First-principles data

GdIn<sub>7</sub>Se<sub>20</sub> (space group P2<sub>1</sub>)
functional: r2SCAN+rVV10
remark: the magnetic order is undecided
largest atomic moment: 6.98 μB
magnetisation: 0.10 T
lead of parallel spins over the best other order: 0.0 meV per magnetic atom

(101) Si<sub>12</sub>O<sub>23</sub> surface (space group P2)
functional: r²SCAN
surface energy: 1.1 J/m²

Sr<sub>2</sub>TaO<sub>4</sub> (space group I4/mmm), neutral vacancy on the oxygen sublattice, O-rich
functional: r²SCAN
defect formation energy: 5.4 eV

tetragonal BaO<sub>2</sub> (space group I4/mmm)
functional: PBE0
calculated band gap: 4.5 eV